When RbLaSnBr6 in P312, #149 (under biaxial strain of -1% in the (11-20) plane) is calculated with sX-LDA, the computed band gap is 3.92 eV. We ran r2SCAN on YScO3 in Pnma and found that its computed band gap is 5.06 eV. When YScO3 (phase not stated) is measured, the band gap is 5.8 eV (film, co-sputtered on Ge). We ran r2SCAN on CaY2Pt3 in P4/mmm, #123 (lattice parameters set to CaSc2Pt3 values) and found that its computed band gap is 0.00 eV. We ran MVS on MgZnCdO3 in P1 and found that its computed band gap is 1.65 eV. We ran HSE06+D3(BJ) on GaSbSeTe2 in C2/m (remark: doubtful: it relaxed to a cell whose proportions differ from the given one's by over 8%) and found that its computed band gap is 0.22 eV. We ran HSE06 on RbCdYCl6 in P312, #149 and found that its computed band gap is 5.58 eV. We ran r2SCAN on TaVGa2 in Amm2, #38 (under biaxial strain of -0.8% in the (001) plane) and found that its computed band gap is 0.00 eV. When beta1-Cu3Al in Fm-3m (-1.5% uniaxial strain along [111]) is calculated with HSE06, the computed band gap is 0.00 eV. When Lu2S2Te in P-3m1, #164 (lattice parameters set to La2S2Te values) is calculated with HSE06, the computed band gap is 2.34 eV. We ran LDA on Si2CN4 in Aea2 and found that its computed band gap is 4.28 eV. We ran r2SCAN on TaWMo2N4 in P-3m1, #164 (P = 12 GPa) and found that its computed band gap is 0.00 eV. When Pb2H2O2ClBr in P3m1, #156 is calculated with HSE06, the computed band gap is 4.00 eV. We ran HSE06 on orthorhombic tridymite (silicon(IV) oxide) in C222_1, #20 (+1.6% axial strain in the [100] direction) and found that its computed band gap is 7.31 eV. Measurements on unstrained SiO2 (phase not stated) find a band gap of 9.0 eV (indirect). When In5Ga3Sb8 in R3m is calculated with LDA, the computed band gap is 0.00 eV. We ran QSGW on scandium oxysulphide in P-3m1, #164 (-1.5% axial strain in the [0001] direction) and found that its computed band gap is 4.56 eV. When TlGaAl3As5 in Imm2, #44 is calculated with B1WC, the computed band gap is 1.29 eV.